Calculated properties

Calculations on Cu substituting for Pd in Mg4Pd3 (R-3) (1 in 12) with vdW-DF3-opt1 (remark: doubtful: it includes the strain energy of another functional's geometry) yield a substitutional energy of 1.29 eV. With r²SCAN, we obtain for a neutral rhodium-site vacancy in CuRh₃Y₂ (R3̄m, No. 166) (supercell size: 24 atoms, reference: pure elements) an E_f of 2.32 eV. With BEEF-vdW, we obtain for a sheet of LuScS2Br2 (remark: doubtful) an electron affinity of 4.72 eV. With HISS, we obtain for the (112̄0) surface plane of NbTaCr₂C₄ (R3̄m, No. 166) (d_slab = 6.1 Å) a DOS near EF (about ±0.2 eV) of 0.196 states/eV per atom, a spin polarization P close to the Fermi level of 73.23 % and a maximum site-projected spin moment of 2.920 μ_B. Calculations on neutral antisite phosphorus on the nickel sublattice (12-fold site) in Ni₃FeP₂ (C2/c, No. 15) (calculated in a cell of 24 atoms) with r²SCAN yield a DOS near EF (about ±0.4 eV) of 0.493 states/eV per atom. With PET-OMat-S (machine-learned potential), we obtain for the (001) surface plane of MnTi₄Se₈ (F4̄3m, No. 216) (d_slab = 15.5 Å) a surface energy γ of 0.18 J/m^2. Calculations on CrW₂TiN₂ (P4mm, No. 99) with GGA-PBEsol yield a calculated bandgap of 0.00 eV. Calculations on CdSbSe2I (C2/m) with rev-vdW-DF2 yield an electron effective mass m* of 0.26 m_e. Calculations on Au substituting for Pd (next to 4 Ag, 2 La and 6 Pd) in LaPd5Ag2 (C2/m) (1 in 20) with r²SCAN yield a unit-cell parameter a of 5.963 Å, a b of 5.961 Å, a cell parameter along the c axis of 8.382 Å, a ⟨d⟩ from the doped site to its 12 NNs of 2.932 Å and a lattice volume change on a per-atom basis of 0.518 %. Calculations on the (112̄0) surface plane of ZnCo₃ (R3̄m, No. 166) (d_slab = 7.5 Å) with GGA-PBEsol yield a DOS near EF (about ±0.2 eV) of 0.958 states/eV per atom, a spin polarization P close to the Fermi level of -64.53 % and a maximum site-projected spin moment of 1.850 μ_B. With GGA-PBEsol, we obtain for a (100) film of Hf4Se (about 8 Å thick, with Ti for the outermost Hf) a DOS near EF (about ±0.2 eV) of 1.087 states/eV per atom and a spin polarization P close to the Fermi level of -11.07 %. Calculations on a neutral Pd-on-Si antisite (site 1 of 3) in Sr2Pt3PdSi4 (P-4m2) (30-atom cell, from the pure elements) with HSE (remark: doubtful: it includes the strain energy of another functional's geometry) yield an E_f of 0.69 eV. With HSE, we obtain for neutral antisite nickel on the iron sublattice (next to 3 Fe, 8 Ni and 1 Pd) in Ni₇PdFe₄ (P1̄, No. 2) (supercell size: 24 atoms, reference: pure elements) (remark: doubtful: it includes the strain energy of another functional's geometry) an E_f of -0.31 eV. With r²SCAN+SOC, we obtain for the (001) surface plane of Ir₂Mo (I4₁/amd, No. 141) (d_slab = 11.5 Å) (remark: doubtful: it includes the strain energy of another functional's geometry) a surface energy γ of 3.45 J/m^2. Calculations on the (100) surface plane of VCoO₄ (Cmcm, No. 63) (d_slab = 8.1 Å) with HSE yield an electron affinity of 5.32 eV. With HSE, we obtain for the (001) surface plane of ZnAgNiLa₂ (P2₁/m, No. 11) (d_slab = 20.7 Å) a calculated bandgap of 0.00 eV.